* PtCuSbS3 [#19]: HSE06 calculated lowest direct bandgap 1.38 eV, calculated electronic band gap E_g with SOC included 1.19 eV
* Ca3In4O9 [Cmm2]: HSE06 calculated lowest direct bandgap 2.63 eV, ρ 4.61 g/cm^3, signed distance to the hull of all other phases (positive above) 183 meV per atom
* hexagonal perovskite Ta4Ba5O15: HSE06 calculated lowest direct bandgap 4.58 eV
* MgCa3Te4 [#65]: HSE06 calculated lowest direct bandgap 2.40 eV
* Cu2MgSnSe4 [I-4]: HSE06 calculated lowest direct bandgap 0.97 eV, calculated electronic band gap E_g with SOC included 0.89 eV
* HgAsO3 [#162]: HSE06 calculated lowest direct bandgap 2.92 eV
* TbS2 [P21/c]: HSE06 (remark: 4f levels left out) calculated lowest direct bandgap 1.82 eV
* GaZn3CuS5 [#1]: HSE06 calculated lowest direct bandgap 2.70 eV, calculated electronic band gap E_g with SOC included 2.70 eV